First-principles data

## MgSn2Cd2S5 (space group Imm2), -0.8% biaxial strain in the (010) plane
PET-OMat-S (machine-learned potential) results
strain energy: 1.296 meV/atom
average in-plane stress (tensile positive): -1.172 GPa